crystal, system, theory, remark, "log₁₀ of the equilibrium fractional surface coverage of the undissociated molecule at 250 °C, reactions excluded"
clean TiN(100), "tricarbonyl(cycloheptatriene)molybdenum adsorbed on a full inhibitor layer of aniline (bound by aniline → C6H6N* + ½ H2; 4.5 per nm²), 1.78 nm² cell, gas at 10 Pa", transition-state theory on r2SCAN+rVV10, not checked against measurements; with estimated vibrations, -9.9
methylated amorphous SiO2 with 2.8 × 10¹⁴ Si-CH3/cm² and 1.4 × 10¹⁴ OH/cm² (SiOCH model), "tris(dimethylamino)silane adsorbed on a full inhibitor layer of (dimethylamino)trimethylsilane (bound by SiMe3(NMe2) + H* → SiC3H9* + C2H7N; 0.7 per nm²), 1.45 nm² cell, gas at 10 Pa", transition-state theory on rev-vdW-DF2//r2SCAN+rVV10, not checked against measurements; one patch of a glass that a learned potential made; the slab may have a lower form; with estimated vibrations, -8.4
"hydroxylated monoclinic HfO2(-111), with 2.3 terminal OH and 2.3 bridging OH per nm²", "tetrakis(ethylmethylamido)hafnium adsorbed, 1.31 nm² cell, gas at 10 Pa", transition-state theory on r2SCAN+rVV10, not checked against measurements, 0.0